Calculated properties

C15 V2Ta (Fd-3m) was studied in HISS, where its lowest zone-centre optic mode frequency (negative when imaginary) equals -116.2 1/cm.

NbTaN (P4/nmm) was studied in rev-vdW-DF2, where its bulk modulus K equals 263 GPa.

Within TM, SnMgAsSb (R3m) (remark: doubtful) is found to have an effective mass of electrons of 0.06 mₑ.

PdKCsC2 (P3m1) was studied in MS2, where its average volume per atom equals 27.0 Å³ per atom.

Within rMS-RPBEl, Ta4Hf4SiGe3 (Amm2) is found to have an average DOS within approximately ±0.4 eV of the Fermi level of 0.457 states/eV per atom.

Within PET-OMAD-S (machine-learned potential), SiGe (P3m1) (pressurized to 4.5 GPa) is found to have an average volume per atom of 20.1 Å³ per atom.

Pd5Hf (Cmmm) was studied in GGA-PBEsol, where its formation energy per atom equals -0.64 eV/atom.

GaCu3 (Fm-3m) was studied in r²SCAN, where its average DOS within approximately ±0.2 eV of the Fermi level equals 0.257 states/eV per atom and its mean Fermi speed equals 12.21 10⁵ m/s.

Within HSE06, BiBa2Rb2Sb (P-4m2) (in the K2Ba2BiSb lattice) is found to have an average nearest-neighbor distance ⟨dNN⟩ of 3.591 Å and a mean bond length between the Rb site and its 4 nearest neighbours of 3.597 Å.

Within r²SCAN, CuMnCr10 (C2/m) (remark: doubtful) is found to have an average DOS within approximately ±0.4 eV of the Fermi level of 0.361 states/eV per atom, a spin polarization near the Fermi level of -38.13 %, a maximum local spin moment of 3.308 μB and a mixing enthalpy with respect to Cmmm Cr5Cu and Cmmm Cr5Mn of -152.2 meV per atom.

ZrNiO3 (R-3) (+1.5% isotropic strain within the (10-10) plane) was studied in r²SCAN, where its net magnetization equals 0.40 μB/atom.

VHfS2Se2 (P2/m) was studied in PBEsol+DMFT, where its largest persistent d-electron local moment in the paramagnet equals 1.042 μB, its max. d-shell μ_inst equals 1.964 μB and its quasiparticle mass renormalization equals 1.866.

PdCs2H6 (Fm-3m) was studied in r2SCAN+D3(BJ)-ATM, where its average volume per atom equals 19.8 Å³ per atom.

Ni3O8 (R-3) was studied in PBEsol+SOC (remark: not the ground state), where its average DOS within approximately ±0.4 eV of the Fermi level equals 0.486 states/eV per atom, its maximum local spin moment equals 0.922 μB and its largest absolute orbital contribution to an atom's magnetic moment equals 0.062 μB.

Within r2SCAN+D4, RbKAsOF5 (Imm2) is found to have a Γ-point frequency of the computational cell's topmost phonon branch of 874.1 1/cm and a mixing enthalpy with respect to I4mm Rb2AsOF5 and I4mm K2AsOF5 of 4.529 meV per atom.

ZrLiCsBr4Cl2 (C2) was studied in GGA-PBEsol, where its formation energy per atom equals -1.79 eV/atom.